Simulation summary

transition-state theory on optB88-vdW//r2SCAN+rVV10 predicts that the reaction Hf(NMe2)4 → HfC8H24N4(H)* (in which the surface's O-H bond parts, with what it took from the surface in brackets; Hf(NMe2)4 = tetrakis(dimethylamido)hafnium) at a full inhibitor layer of butylamine (bound by BuNH2 + OH* → C4H10N* + H2O; 4.2 per nm²) on amorphous HfO$_2$ film surface with an areal OH density of 6.7/nm² (cell footprint 1.19 nm², gas pressure set to 10 Pa) (remark: not checked against measurements; a product has no bond to the surface, and might desorb; an unconfirmed saddle; one patch of a glass that a learned potential made; the product can fall back, so it assumes a further step that takes 1 s; with estimated vibrations) has a log10(r$_{net}$ / s⁻¹) per site at 150 °C, competing reactions neglected of -21.9, a log10(r$_{net}$ / s⁻¹) per site at 250 °C, competing reactions neglected of -21.7 and a log10(r$_{net}$ / s⁻¹) per site at 350 °C, competing reactions neglected of -21.6.
transition-state theory on optB88-vdW//r2SCAN+rVV10 gives the reaction HfCl4 → HfCl3* + Cl* at a full inhibitor layer of diethyl sulfide (bound by Et2S → C2H5S* + C2H5*; 2.5 per nm²) on bare Ru(0001) (1.57 nm² cell, gas at 10 Pa) (remark: not checked against measurements; the inhibitors move aside, over an unknown barrier; the product can fall back, so it assumes a further step that takes 1 s; with estimated vibrations) a log10(r$_{net}$ / s⁻¹) per site at 150 °C, competing reactions neglected of -7.9, a log10(r$_{net}$ / s⁻¹) per site at 250 °C, competing reactions neglected of -6.3 and a log10(r$_{net}$ / s⁻¹) per site at 350 °C, competing reactions neglected of -6.5.
transition-state theory on r2SCAN+rVV10 gives the reaction [C5H14NSi]* + HfI4 → I* + [C5H14NSi]HfI3* at a full inhibitor layer of (dimethylamino)trimethylsilane (bound by SiMe3(NMe2) → SiC5H14N* + ½ H2; 2.0 per nm²) on clean (110) surface of tungsten (cell footprint 1.48 nm², gas pressure set to 10 Pa) (remark: not checked against measurements; the product can fall back, so it assumes a further step that takes 1 s; the top may be a constrained point on the way into the layer; with estimated vibrations) a log10(r$_{net}$ / s⁻¹) per site at 150 °C, competing reactions neglected of -9.5, a log10(r$_{net}$ / s⁻¹) per site at 250 °C, competing reactions neglected of -9.7 and a log10(r$_{net}$ / s⁻¹) per site at 350 °C, competing reactions neglected of -10.4.
transition-state theory on rev-vdW-DF2//r2SCAN+rVV10 predicts that the reaction Mo(MeCp)(CO)2(NO) → Mo(MeCp)(CO)(NO)* + CO (Mo(MeCp)(CO)2(NO) = dicarbonyl(methylcyclopentadienyl)(nitrosyl)molybdenum) at a full inhibitor layer of bis(dimethylamino)dimethylsilane (bound by SiMe2(NMe2)2 + H* → SiC4H12N* + C2H7N; 1.8 per nm²), less one molecule per cell, on amorphous Al2O3 with 7.2 OH per nm² (1.11 nm² cell, gas at 10 Pa) (remark: not checked against measurements; an unconfirmed saddle; one patch of a glass that a learned potential made; the slab has a lower form; with estimated vibrations) has a log10(r$_{net}$ / s⁻¹) per site at 150 °C, competing reactions neglected of -9.1, a log10(r$_{net}$ / s⁻¹) per site at 250 °C, competing reactions neglected of -7.8 and a log10(r$_{net}$ / s⁻¹) per site at 350 °C, competing reactions neglected of -6.9.
transition-state theory on optB88-vdW//r2SCAN+rVV10 predicts that the reaction O-H* + Ru(tmm)(CO)3 → O-Ru(CO)3(tmm·H)* (Ru(tmm)(CO)3 = tricarbonyl(trimethylenemethane)ruthenium) at a full inhibitor layer of benzotriazole (bound by benzotriazole + OH* → C6H4N3* + H2O; 2.1 per nm²), less one molecule per cell, on amorphous SiO$_2$ film surface with an areal OH density of 4.1/nm² (cell footprint 1.45 nm², gas pressure set to 10 Pa) (remark: not checked against measurements; a lower path may exist; one patch of a glass that a learned potential made; the product can fall back, so it assumes a further step that takes 1 s; the reference layer relaxed to a lower form; the slab has a lower form; with estimated vibrations) has a log10(r$_{net}$ / s⁻¹) per site at 150 °C, competing reactions neglected of -8.1, a log10(r$_{net}$ / s⁻¹) per site at 250 °C, competing reactions neglected of -6.9 and a log10(r$_{net}$ / s⁻¹) per site at 350 °C, competing reactions neglected of -7.6.
transition-state theory on HSE06-D3(BJ)//r2SCAN+rVV10 predicts that the reaction NH2* + benzaldehyde → N=C7H6* + H2O on a-Si$_3$N$_4$ with an areal density of 4.3 per nm² for NH$_2$ and 4.3 per nm² for NH (cell footprint 1.16 nm², gas pressure set to 10 Pa) (remark: r2SCAN+rVV10 missed its lab check on sticking probabilities; its edge-sharing tetrahedra may be unusually reactive; one patch of a glass that a learned potential made; the saddle may be that of another motion; the slab has a lower form; with estimated vibrations) has a log10(r$_{net}$ / s⁻¹) per site at 150 °C, competing reactions neglected of -13.7, a log10(r$_{net}$ / s⁻¹) per site at 250 °C, competing reactions neglected of -11.7, a log10(r$_{net}$ / s⁻¹) per site at 350 °C, competing reactions neglected of -10.3 and a log10(r$_{net}$ / s⁻¹) per site at 450 °C, competing reactions neglected of -9.3.
transition-state theory on r2SCAN+rVV10 predicts that the reaction BuSH → SBu* + H* (by S-H scission, with the H going to the surface's O; BuSH = butanethiol) on Mo(110) with a (2×1) array of threefold-coordinated O adatoms at a coverage of 0.5 ML (cell footprint 1.12 nm², gas pressure set to 10 Pa) (remark: this method missed its lab check on sticking probabilities; the product can fall back, so it assumes a further step that takes 1 s) has a log10(r$_{net}$ / s⁻¹) per site at 150 °C, competing reactions neglected of 3.7, a log10(r$_{net}$ / s⁻¹) per site at 250 °C, competing reactions neglected of 2.5, a log10(r$_{net}$ / s⁻¹) per site at 350 °C, competing reactions neglected of 0.0 and a log10(r$_{net}$ / s⁻¹) per site at 450 °C, competing reactions neglected of -1.8.
transition-state theory on optB88-vdW//r2SCAN+rVV10 predicts that the reaction Ru(chd)(CO)3 → C9H7O3Ru* + H* (by C-H scission, on the surface's metal atoms; Ru(chd)(CO)3 = tricarbonyl(1,3-cyclohexadiene)ruthenium) at a full inhibitor layer of butylphosphonic acid (bound by BuPO3H2 → PC4H10O3* + ½ H2; 5.6 per nm²) on pristine TiN(100) (cell footprint 1.78 nm², gas pressure set to 10 Pa) (remark: not checked against measurements; a surface atom is drawn up, over an unknown barrier; from a constrained structure, not a true saddle; its electronic state is in doubt; the final products' energy is unknown; with estimated vibrations) has a log10(r$_{net}$ / s⁻¹) per site at 150 °C, competing reactions neglected of -110.6, a log10(r$_{net}$ / s⁻¹) per site at 250 °C, competing reactions neglected of -89.8 and a log10(r$_{net}$ / s⁻¹) per site at 350 °C, competing reactions neglected of -75.7.